Simulation summary

| compound | symmetry | case | theory | E_vac − EF [eV] |
|---|---|---|---|---|
| W₂Cr intermetallic | No. 139 | (101) facet, film thickness 11.6 Å | GGA-PBEsol | 3.92 |